Simulation summary

LiZn2ScS4 (space group R-3m)
functional: r2SCAN
incompressibility: 63 GPa

PdGeO4 (space group P21/c)
functional: r2SCAN
density: 6.75 g/cm³
E_hull (compound itself excluded from the hull): 4 meV atom⁻¹
cohesive energy: 4.33 eV atom⁻¹

MoNO₇Se (space group P2₁/c)
functional: r2SCAN+rVV10
average volume per atom: 14.3 Å3/atom

B₃Ta₅ (space group I4/mmm)
functional: r2SCAN
average volume per atom: 14.2 Å3/atom

Mn₃PtS₆ (space group C2/m)
functional: r2SCAN
incompressibility: 54 GPa

AuSe₄Ti (space group C2/m), spin-paired calculation
functional: r2SCAN+rVV10
heat of formation: -0.61 eV atom⁻¹

Ba₂Sb₂Te₅ (space group P2₁)
functional: HSEsol
average volume per atom: 35.6 Å3/atom

Ge3MoN4 (space group Pnc2)
functional: r2SCAN
theoretical bandgap: 0.00 eV

BFe₁₂P₅ (space group P-62m)
functional: r2SCAN with spin-orbit coupling, self-consistent
MCA constant K from self-consistent r2SCAN calculations: 1.09 MJ/m³
self-consistent r2SCAN magnetic anisotropy energy per magnetic atom: 0.108 meV

Cr₂OSe₄Si (space group C2/m)
functional: r2SCAN+rVV10
magnetization M: 0.00 Bohr magnetons per atom

CuNiPd₂ (space group Fm-3m), j: 0.0, double counting: fixed, bands: r2scan, kelvin: 600
functional: r2SCAN+DMFT at 600 K with J = 0 eV and a fixed double counting, paramagnetic
band gap of the paramagnetic state from DMFT: 0.0 eV
max. long-lived local moment mz (DMFT, PM phase): 0.74 Bohr magnetons
highest DMFT-calculated instantaneous local moment along the quantization axis: 1.02 Bohr magnetons

La₂NiS₆Zn (space group P4/mnc)
functional: r2SCAN+rVV10
average volume per atom: 19.7 Å3/atom